DFT results

PBE0@PBE gives trigonal Cd6SeSTe4 (P3) (uniaxially strained by +2.4% along [1-100], zero transverse strain) a calculated minimum direct energy gap of 1.734 eV.
DFT-PBEsol gives MgCuPCl (Pmm2) (-0.75% uniaxial strain along [100]) a calculated band gap Eg of 0.00 eV.
DFT-PBEsol gives B20-type MnGe (under biaxial strain of +1.5% in the (001) plane, other dimensions fixed) a mean nearest-neighbor separation of 2.405 Å, a d_min(Ge–first shell) of 2.405 Å and a largest Ge–ligand distance in the first coordination shell of 2.938 Å.
DFT-PBEsol gives WMo2 (C2/m) (-2% biaxial strain in the (001) plane) a density of states N(E) averaged over approximately EF ± 0.2 eV of 0.539 states/eV per atom, an energy relative to the unstrained structure of 20.97 meV per atom and a mean in-plane stress σ∥ (positive = tensile) of -10.95 GPa.
PBE+D3(BJ) gives MoSTe (P63mc) a calculated band gap Eg of 0.37 eV.
DFT-PBE gives hexagonal RhCo (P-6m2) (under biaxial strain of +2.4% in the (10-10) plane, other dimensions fixed) a density of states N(E) averaged over approximately EF ± 0.2 eV of 1.039 states/eV per atom, an avg. Fermi velocity vF of 3.728 10⁵ m/s, a spin polarization near the Fermi level of -31.31 % and a largest single-site spin moment (m_max) of 2.028 μ_B.
DFT-r2SCAN predicts that K3VF7 (P4/mbm) has a magnetic moment per atom of 0.09 μ_B/atom.
rev-vdW-DF2 predicts that Al3B3N5P (Amm2) has an enthalpy of formation of -0.64 eV atom⁻¹.